At the r2SCAN+D3(BJ) level, HfSnS4 in #156 shows a cell parameter a of 3.639 Å, a unit-cell parameter c of 11.89 Å, a ρ of 5.181 g/cm3, an average nearest-neighbor distance ⟨d_NN⟩ of 2.551 Å, a shortest center-to-vertex distance in the S coordination polyhedron of 2.538 Å and a longest S bond length in the first coordination shell of 2.563 Å. According to PET-OMat-S (machine-learned potential), Hf4NbN5 in #139 has a formation energy of -1.65 eV/atom. At the LDA level, MoSiC2 in #186 (ε_biax = +2% in the (0001) plane) shows a calculated band gap of 0.00 eV. At the PET-OMat-S (machine-learned potential) level, MgAuN in #216 shows a formation energy of 0.33 eV/atom. At the r²SCAN level, NiAs-type CuSn in P63/mmc shows a lowest ω_opt(Γ) (< 0 if imaginary) of 109.3 cm^-1. At the PET-OMat-S (machine-learned potential) level, Mn3Sn in P63/mmc (+1.6% biaxial strain in the (0001) plane) shows an E(ε) − E(0) of 5.680 meV per atom and an avg. in-plane stress (+ = tension) of 3.939 GPa. According to revPBE, ScB2N3 in Amm2 has an electron effective mass m* of 1.01 m₀. According to LDA, MgCuPCl in Pmm2 has a volume per atom of 20.6 Å³/atom. At the PBEsol level, ZrTiSiGe in Pmm2 shows a cell parameter a of 3.768 Å, a unit-cell edge length b of 3.820 Å, a unit-cell parameter c of 4.586 Å, a ρ of 6.033 g/cm3, an average nearest-neighbor distance ⟨d_NN⟩ of 2.683 Å and a shortest center-to-vertex distance in the Ge coordination polyhedron of 2.683 Å. According to PET-MAD-S 1.6+D3(BJ) (machine-learned potential), BeZnSeTe in #25 (ε_biax = +3.6% in the (100) plane) has a volume per atom of 24.5 Å³/atom. According to MACE-MPA-0 (machine-learned potential), MoGeSi in #8 has a Voigt–Reuss–Hill shear modulus of 149.8 GPa and a Hill-averaged Young's modulus of 355.5 GPa. According to WC, Fe3Co3Si2 in #160 (ε_biax = -4.5% in the (0001) plane) (remark: doubtful) has a density of states within about 0.2 eV of the Fermi energy of 0.605 states/eV per atom and a DOS spin polarization near E_F of -27.21 %. At the PBE level, double perovskite Ba2ScNbO6 (remark: without LO-TO splitting) shows a highest phonon wavenumber at q = 0 (without LO–TO splitting) of 763 cm^-1. According to PBE, Mo6NiRh in Pm-3 (+1% biaxial strain in the (110) plane) has a volume per atom of 15.2 Å³/atom. According to PBEsol, WCoSi4 in #123 has a formation energy of -0.29 eV/atom. According to PBE+D3(BJ), Li2CdSiS4 in #82 (-1% uniaxial deformation along [001]) has a calculated lowest direct bandgap of 3.447 eV. As measured, unstrained Li2CdSiS4 (orthorhombic, Pmn21) has a band gap of 3.76 eV. At the PBEsol level, NaZnHBr2 in #47 (under 10 GPa) shows a volume per atom of 16.3 Å³/atom. At the MACE-MPA-0 (machine-learned potential) level, Ta4VCr2N7 in #12 shows a lowest ω_opt(Γ) (< 0 if imaginary) of -94.19 cm^-1. According to CHGNet 0.3.0 (machine-learned potential), SnSiS2Se2 in C2 (+3% biaxial strain in the (001) plane) has an E(ε) − E(0) of 2.716 meV per atom and an avg. in-plane stress (+ = tension) of 0.492 GPa. At the PBEsol level, Ni4TiSnO8 in #216 (remark: not the ground state) shows a lowest ω_opt(Γ) (< 0 if imaginary) of 140.8 cm^-1. At the PBEsol+D3(BJ) level, In2Ga2As3Sb in #6 (ε_biax = +1% in the (001) plane) shows a volume per atom of 26.3 Å³/atom. At the PBEsol+D3(BJ) level, a 2D slab of BiAsSTe2 (remark: doubtful) shows an E_vac − E_CBM of 4.21 eV. At the WC level, BaCa2PAs in #99 (remark: doubtful) shows a hole effective mass (harmonic mean over directions) of 1.530 m₀. According to r2SCAN+rVV10, MoSeTe in #160 (remark: doubtful: it includes the strain energy of another functional's geometry) has a formation energy of -0.49 eV/atom. At the PBEsol level, SiGe in #156 shows a formation energy of 0.02 eV/atom. According to MACE-MPA-0 (machine-learned potential), Li16Ta2As8O in #148 has a C44 of 22.47 GPa, a polycrystalline Poisson's ratio ν (Hill average) of 0.248, a v_L (polycrystal) of 4.280 km s⁻¹, an isotropic aggregate V_S of 2.478 km s⁻¹ and a θ_D from elastic constants of 315.4 K. According to TPSS, Co2NiAl3 in #164 has a net magnetization of 0.22 μB per atom. At the PBEsol level, ScInN2 in #123 shows a calculated band gap of 0.60 eV. According to PBEsol, NaTlSb2Se4 in C2/m (remark: without LO-TO splitting) has a highest phonon wavenumber at q = 0 (without LO–TO splitting) of 177 cm^-1. According to r²SCAN, LiCa3MgB3N6 in #166 (ε_biax = +1.2% in the (0001) plane) has a volume per atom of 12.2 Å³/atom. At the PBEsol level, B-phase vanadium dioxide shows a density of states within about 0.4 eV of the Fermi energy of 0.428 states/eV per atom, a DOS spin polarization near E_F of 86.86 % and a maximum local spin moment of 1.161 μ_B. According to BLYP, In2Ga3AlN6 in #8 (ε_biax = -1.5% in the (100) plane) (remark: doubtful) has a hole effective mass (harmonic mean over directions) of 0.410 m₀.